SevenNet-0 (machine-learned potential) run on BaRh3Sn2 (P6/mmm) finished: bulk modulus = 93 GPa
PBEsol run on ThRhSb (F-43m, no. 216) finished: electron effective mass = 0.32 electron masses
PBEsol run on Ti₂FeIr₂CuGa₂ (P-4m2, no. 115), P-4m2 ordering, 67% unlike pairs (remark: doubtful) finished: spin polarisation near the Fermi level = 17.22 %, largest spin moment on one atom = 1.125 μB
PBEsol run on CsCdAs₃O₆ (R3, no. 146) finished: formation energy = -1.31 eV per atom
r²SCAN+rVV10 run on ZrNbSe₄ (P2/m, no. 10), -3% strain applied along the [001] axis finished: density of states within about 0.2 eV of the Fermi level = 0.419 states/eV per atom, energy relative to the unstrained cell = 8.508 meV/atom, uniaxial stress, positive in tension = -3.753 GPa
r²SCAN+rVV10 run on W₂MnTe₄Se₂ (P3m1, no. 156) (remark: not the ground state) finished: formation energy = -0.22 eV per atom
HSE06 run on La₂TiZnAs₂O₂ (P-4m2, no. 115), +1.5% strain applied along the [100] axis finished: volume = 19.3 Å³ per atom
r2SCAN run on RbPbBi (P6₃mc, no. 186), (11-20) plane strained biaxially by +2% finished: calculated smallest direct gap = 0.463 eV